Computed values

Calculations on Ti2PTe2 in P-3m1 with rev-vdW-DF2 yield an atomic volume of 22 Å³/atom.

Calculations on LiBAs2 in Pm (no spin) with DFT-r2SCAN yield a calculated bandgap energy of 0.8 eV.